Calculated properties

Task: estimate the DFT-HSE06 result for interstitial C near the interface of SiO2 on 4H-SiC(11-20) (0.7 Å into the 4H-SiC from interface 2, bonded to 1 C + 3 Si at charge +2, bonded to 1 C + 3 Si at charge -2) (remark: one site in one model; its depth differs with its charge).
Answer: net spin magnetic moment in charge state +2 0.00 μ_B, minimum bond length at the C atom (C–C bond), charge state +2 1.403 angstrom and IAO partial charge on C (charge state +2) -0.69 e

Task: estimate the DFT-HSE06 result for V_As near the interface of coherently strained Al0.25Ga0.75As on GaAs(001) (0.7 Å into the GaAs from interface 1, at a site bonded to 4 Ga) (remark: one site in one model).
Answer: net spin magnetic moment in charge state +1 0.00 μ_B and minimum gallium–gallium separation across the vacancy in the +1 charge state 2.95 angstrom

Q: What does DFT-HSE06 give for P on Si's site with added H near the interface of HfO2/SiO2 on Si(001) (7.2 Å into the Si from interface 1, the upper (001) face of Si against SiO2) (remark: one site in one model; the passivant doesn't stay bonded at the defect)?
A: The net spin magnetic moment in charge state 0 is 0.00 μ_B.

Task: estimate the DFT-HSE06 result for an In dangling bond (backed by two As and one O) with added OH near the interface of Al2O3 on In-terminated InAs(001) (0.5 Å into the InAs from interface 2, the lower cation-terminated (001) face of InAs against Al2O3) (remark: one site in one model; the passivant also bonds to other atoms).
Answer: net spin magnetic moment in charge state 0 0.00 μ_B

Q: What does DFT-HSE06 give for O interstitial near the amorphous Al2O3/amorphous In3GaZn2O8 interface (1.4 Å into the amorphous Al2O3 from interface 2, bonded to 1 Al + 2 O at charge +2, bonded to 3 Al + 1 In at charge -2) (remark: one site in one model)?
A: The net spin magnetic moment in charge state +1 is 1 μ_B, the minimum bond length at the O atom (O–O bond), charge state +1 is 1.308 angstrom, the IAO partial charge on O (charge state +1) is -0.17 e and the highest Hirshfeld atomic spin density, on O, q = +1 is 0.48 μ_B.

Q: What does DFT-HSE06 give for an O vacancy with 2 N in place of 2 O beside it near the interface of amorphous SiO2 on amorphous InGaZnO4 (6.4 Å into the amorphous InGaZnO4 from interface 1) (remark: one site in one model; the defect moves or rebonds away from this site)?
A: The net spin magnetic moment in charge state +5 is 1 μ_B and the highest Hirshfeld atomic spin density, on N, q = +5 is 0.55 μ_B.

Task: estimate the DFT-HSE06 result for an O vacancy plus F close to the interface between orthorhombic-phase HfO2(100) and amorphous SiO2 (0.7 Å into the orthorhombic HfO2 from interface 1) (remark: one site in one model).
Answer: net spin magnetic moment in charge state +1 0.00 μ_B, d_min of the F atom (bond to Hf, q = +1) 2.055 angstrom and IAO partial charge on F (charge state +1) -0.48 e

Q: What does DFT-HSE06 give for near-interfacial oxygen vacancy in the Al2SiO5/GaN(0001) system (3.3 Å into the amorphous Al2SiO5 from interface 2, the N face, (000-1), of GaN against Al2SiO5, at a site bonded to 1 Al + 1 Si) (remark: one site in one model)?
A: The net spin magnetic moment in charge state 0 is 0.00 μ_B and the shortest interatomic distance across the vacant site, Si-Al, for charge state q = 0 is 2.59 angstrom.

Task: estimate the DFT-HSE06 result for an N vacancy with added F near the interface of Al2O3 on GaN(0001) (4.1 Å into the GaN from interface 1, the Ga face, (0001), of GaN against Al2O3) (remark: one site in one model).
Answer: net spin magnetic moment in charge state 0 0.00 μ_B, d_min of the F atom (bond to Ga, q = 0) 1.904 angstrom and IAO partial charge on F (charge state 0) -0.45 e

Task: estimate the DFT-HSE06 result for an In vacancy near the interface of Al2O3 on In0.5Ga0.5As(110) (2.6 Å into the In0.5Ga0.5As from interface 2, the lower (110) face of In0.5Ga0.5As against Al2O3, at a site bonded to 4 As) (remark: one site in one model; the defect moves or rebonds away from this site).
Answer: net spin magnetic moment in charge state +2 1 μ_B, minimum arsenic–arsenic separation across the vacancy in the +2 charge state 2.47 angstrom and highest Hirshfeld atomic spin density, on As, q = +2 0.45 μ_B

Q: What does DFT-HSE06 give for a complex of Cl with a Si dangling bond (back-bond atoms: Ge, O, Si) near the interface of HfO2/SiO2 on Si0.5Ge0.5(001) held at the in-plane lattice constant of Si (0.4 Å into the Si0.5Ge0.5 from interface 4, the lower (001) face of Si0.5Ge0.5 against SiO2) (remark: one site in one model)?
A: The net spin magnetic moment in charge state 0 is 0.00 μ_B, the d_min of the Cl atom (bond to Si, q = 0) is 2.060 angstrom and the IAO partial charge on Cl (charge state 0) is -0.29 e.

Q: What does DFT-HSE06 give for a complex of hydrogen with silicon-site boron close to where Si4O5N2 meets (001)-oriented Si (7.7 Å into the Si from interface 1) (remark: one site in one model)?
A: The net spin magnetic moment in charge state -1 is 1 μ_B and the highest Hirshfeld atomic spin density, on Si, q = -1 is 0.29 μ_B.

Task: estimate the HSE06+D3(BJ) result for an O dangling bond (backed by three Hf) with F in place of the O near the interface of amorphous HfO2 on monolayer MoS2 (2.0 Å into the amorphous HfO2 from interface 1) (remark: one site in one model).
Answer: net spin magnetic moment in charge state 0 0.00 μ_B, d_min of the F atom (bond to Hf, q = 0) 2.220 angstrom and IAO partial charge on F (charge state 0) -0.56 e

Q: What does DFT-HSE06 give for B_Si + H near the SiO2/Si(001) interface (model 2) (0.6 Å into the amorphous SiO2 from interface 1) (remark: one site in one model)?
A: The net spin magnetic moment in charge state +1 is 1 μ_B and the highest Hirshfeld atomic spin density, on Si, q = +1 is 0.50 μ_B.

Task: estimate the DFT-HSE06 result for substitutional Zn on the Sn site adjacent to a S vacancy in freestanding single-layer 1T-SnS2 (remark: such sites, shapes and spins missed their lab check).
Answer: total spin magnetisation (q = 0) 0.0 μ_B, d_NN(Zn–S), q = 0 2.37 angstrom, Q_B(Zn) at q = 0 1.00 e, total spin magnetisation (q = -1) 1 μ_B, d_NN(Zn–S), q = -1 2.38 angstrom and Q_B(Zn) at q = -1 1.00 e

Q: What does DFT-HSE06 give for an N dangling bond (backed by two Si) with Se in place of the N near the interface of Si3N4 on the polar faces of Al0.25Ga0.75N (3.3 Å into the amorphous Si3N4 from interface 1, the metal face, (0001), of Al0.25Ga0.75N against Si3N4) (remark: one site in one model)?
A: The net spin magnetic moment in charge state +1 is 1 μ_B, the d_min of the Se atom (bond to Si, q = +1) is 2.225 angstrom, the IAO partial charge on Se (charge state +1) is -0.30 e and the highest Hirshfeld atomic spin density, on N, q = +1 is 0.42 μ_B.